First-principles data

Compound & Space group & Theory & Remark & E$_{f}$ [eV per atom] & experiment \\
\hline
LaPtBiO$_{6}$ & P312, No. 149 & r2SCAN meta-GGA & - & -1.7 & - \\
CsClF6 & R-3 & DFT-LDA & - & -1.5 & - \\
Ta2Pb2CGe3 & Pmm2 & DFT (PBEsol) & - & 0.6 & - \\
K3Au2Br & P4/mmm & PBEsol+D3(BJ) & doubtful: it includes the strain energy of another functional's geometry & -0.7 & - \\
Ga$_{4}$B$_{2}$N$_{4}$AsP & Cm, No. 8 & DFT (PBEsol) & - & -0.4 & - \\
FeCo$_{3}$Cu$_{2}$ & P2/m, No. 10 & PET-OMat-S (machine-learned potential) & - & 0.1 & - \\
Mn2Co4Al3In3 & I4/mmm & r2SCAN+rVV10 & - & -0.1 & - \\
KBa$_{2}$TaO$_{5}$ & Immm, No. 71 & r2SCAN+D3(BJ)-ATM & doubtful: it includes the strain energy of another functional's geometry & -3.0 & - \\
SrBr2 & Pnma & r2SCAN+D3(BJ) & - & -2.6 & SrBr2 (P4/n): formation enthalpy = -715.9 kJ/mol (298 K) \\
Sc$_{2}$Pt$_{3}$Al & R$\bar{3}$m, No. 166 & HSE06 hybrid DFT & - & -1.3 & - \\
Ga$_{3}$BNP$_{3}$ & Cm, No. 8 & DFT (PBEsol) & - & -0.2 & - \\
MgAuCuGa & F-43m & MACE-MPA-0 (machine-learned potential) & - & -0.3 & - \\